crystal & symmetry & functional & heat of formation [eV per atom] \\
\hline
Sc$_{2}$Hf$_{2}$O$_{7}$ & Fd-3m & SCAN+rVV10 & -3.8 \\
LiLu$_{2}$O$_{3}$H & Immm & r2SCAN & -2.8 \\
KInO$_{2}$ & Pna2$_{1}$ & TM & -1.6 \\
chalcopyrite BeSiAs$_{2}$ & - & PBEsol & -0.2 \\
MgHg$_{2}$SSe$_{2}$ & P3m1 & r2SCAN & -0.5 \\
Ta2WVP4 & P-6m2 & SevenNet-l3i5 (machine-learned potential) & -0.8 \\
CsBaN$_{3}$O$_{6}$ & R3 & PBEsol & -1.1 \\
Ga5NAs4 & R3m & HSE06 & -0.3 \\
ZrZnIn & P6$_{3}$/mmc & MS0 & -0.2 \\
Co2AlGe2 & P-3m1 & SevenNet-l3i5 (machine-learned potential) & -0.3 \\
HfCu$_{2}$Zn & P4/mmm & HSE06 & 0.1 \\
Cu2HfAs2 & P-3m1 & PET-OMat-S (machine-learned potential) & -0.4 \\